Simulation summary

| Crystal | Case | Functional | Remark | ¹⁷O quadrupolar coupling constant C_Q [MHz] |
|---|---|---|---|---|
| low-density a-InGaZnO4 (ρ = 5.24 g/cm³) | O atom (bonded to 2 In and 1 Zn; 3.99 Å from the defect) at interstitial H (charge +1; as a hydroxyl; nearest metals Ga at 2.3 Å, Zn at 2.6 Å, Zn at 2.8 Å, Ga at 3.3 Å and In at 3.5 Å) | LAK on r²SCAN geometries | such values missed their lab check; a learned potential made the glass | 4.67 |